1. Ge5Si [No. 119]: DFT-HSE06 calculated band gap 0.99 eV
2. InGa2AlO6 [No. 8]: DFT-PBEsol hole conductivity effective mass (directional harmonic mean) 2.733 m0, modulus of rigidity (Hill average) 65.28 GPa, isotropic Young's modulus in the Voigt–Reuss–Hill (VRH) scheme 172.0 GPa, Poisson's ratio (Hill) 0.317, polycrystalline P-wave velocity 6.564 km/s
3. GeSi5 [No. 119]: PBE0@PBE calculated band gap 1.67 eV
4. PdPtTe2 [No. 164], uniaxial strain ε = +2.4% along [1-100]: DFT-PBE density of states N(E) averaged over approximately EF ± 0.2 eV 0.527 states/eV per atom, E(ε) − E(0) 1.981 meV per atom, σ (uniaxial, tension positive) 1.157 GPa
5. titanium orthosilicate (TiSiO4) [No. 3], ε_biax = +2% in the (010) plane: DFT (LDA) calculated min. direct gap 3.570 eV
6. Zr4Ni2P5 [No. 164]: DFT-PBE net magnetization 0.00 μ_B/atom
7. TaMoSe4 [P-6m2], +1.6% uniaxial strain along [11-20], other dimensions held: rev-vdW-DF2 density of states N(E) averaged over approximately EF ± 0.2 eV 0.437 states/eV per atom
8. MoAg6 [No. 225]: DFT-PBEsol density 9.489 g/cm³, ⟨dNN⟩ 2.843 angstrom, lattice constant a 8.043 angstrom, average distance from the Ag site to its 10 nearest neighbors 2.843 angstrom
9. Sr2ZrSnO6 [No. 87]: DFT-PBEsol density 5.914 g/cm³, ⟨dNN⟩ 2.169 angstrom, lattice constant a 5.720 angstrom, unit-cell edge length c 8.258 angstrom, average distance from the Zr site to its 6 nearest neighbors 2.076 angstrom
10. Ga2AlAs2Sb [No. 8], -2.25% strain along [001], no Poisson relaxation: PET-OMAD-S+D3(BJ) (machine-learned potential) E(ε) − E(0) 3.596 meV per atom, σ (uniaxial, tension positive) -2.173 GPa
11. MnRuAs [P-62m], -1.5% biaxial strain in the (0001) plane: DFT-PBEsol density of states N(E) averaged over approximately EF ± 0.2 eV 0.580 states/eV per atom, spin polarisation near the Fermi level -4.47 %, highest spin moment of any atom 3.375 μ_B, E(ε) − E(0) 6.389 meV per atom, average in-plane stress (tensile positive) -4.541 GPa
12. Ga4Al2P5As [No. 8]: RPBE calculated min. direct gap 1.257 eV
13. Hg2PBr [No. 166]: DFT-r2SCAN volume 24.3 A^3/atom
14. Zn2ScAl3O8 [No. 166]: DFT-PBE calculated min. direct gap 3.687 eV
15. K2TaBiO6 [No. 225]: MACE-MPA-0 (machine-learned potential) minimum optical phonon frequency ω_min at the Γ point (imaginary modes negative) 88.89 1/cm
16. 27R-carborundum, uniaxial strain ε = +1.6% along [11-20]: DFT-PBE calculated min. direct gap 3.158 eV; vs experimental value: unstrained SiC (3C, F-43m): smallest direct gap 6.0 eV (298 K)
17. GaAl2N3 [No. 156], ordered, space group P3m1, 33% unlike pairs: DFT (LDA) volume 10.6 A^3/atom
18. TiMo [Cmmm], +3.6% shear strain between [100] and [010]: DFT-PBE density of states N(E) averaged over approximately EF ± 0.2 eV 1.225 states/eV per atom, average Fermi velocity 4.314 10⁵ m/s, E(ε) − E(0) 3.037 meV per atom, shear stress τ 1.784 GPa
19. GaAl3O6 [R3], +2% uniaxial strain along [11-20], other dimensions held: DFT-PBEsol electron effective mass m* 0.36 m0
20. Hf6Ni16Sn6Ge [No. 225]: DFT-PBE volume 15.0 A^3/atom
21. HfNb2MoN4 [No. 8], uniaxial strain ε = -1.5% along [001]: DFT-PBE lattice constant a 12.31 angstrom, lattice parameter b 3.002 angstrom, unit-cell edge length c 5.090 angstrom, density 10.02 g/cm³, ⟨dNN⟩ 2.182 angstrom, minimum first-shell distance around Mo 2.160 angstrom
22. RbZrBr3 [No. 194]: PET-OMat-S (machine-learned potential) (remark: without LO-TO splitting) highest optical phonon frequency at Γ 199 1/cm
23. HfMoN2 [No. 187]: DFT-PBE ΔHf -0.86 eV per atom
24. TaIrAl2 [I-4m2], -1.2% uniaxial strain along [110]: DFT-PBE (remark: doubtful: it includes the strain energy of another functional's geometry) E(ε) − E(0) 4.166 meV per atom